Simulation summary

Li4OBr2 (space group I4/mmm), biaxially strained by -1% in the (110) plane by DFT-PBEsol → computed lowest direct bandgap 4.870 eV
AlSe (space group Fm-3m) by hybrid DFT (HSE06) → computed band-gap energy 0.0 eV
NiFe3Mn4 (space group Fmmm) by DFT-PBEsol → length of lattice vector a 5.483 Å, lattice constant b 7.866 Å, length of lattice vector c 7.989 Å, volumetric mass density 8.596 g/cm³, mean nearest-neighbour (NN) spacing 2.397 Å
SnCu2RhSc4 (space group R-3m) by PBEsol+DMFT → computed band-gap energy 0.0 eV
InCu4Ca (space group F-43m), biaxially strained by +3% in the (110) plane by DFT (r2SCAN) → volumetric mass density 7.027 g/cm³, mean nearest-neighbour (NN) spacing 2.664 Å, d_min(In–first shell) 2.928 Å, maximum first-shell In–neighbour separation r_max 3.178 Å, lattice strain Δd/d_0 of the (110) planes -2.222 %
GaTi2C (space group R3m), uniaxially strained by +2% along [1-100] by HISS+SOC → computed band-gap energy 0.0 eV
MgLi2SiS4 (space group I-42m) by DFT (LDA) → cell volume per atom 19 Å3/atom
CH4N2Se (space group P-42_1m), biaxially strained by +3% in the (001) plane by r2SCAN+D3(BJ) → cell volume per atom 15 Å3/atom
MgCoMn2 (space group F-43m) by hybrid DFT (HSE06) (remark: not the ground state) → largest on-site spin moment 3.933 Bohr magnetons
SrMg2Cu (space group Cmcm) by DFT (r2SCAN) → E_form -0.1 eV/atom
Be4CdS3Te2 (space group Imm2) by hybrid DFT (HSE06) → computed lowest direct bandgap 2.083 eV
Ni3Co4Cu (space group C2/m) by DFT (r2SCAN) → magnetization M 1.2 μB per atom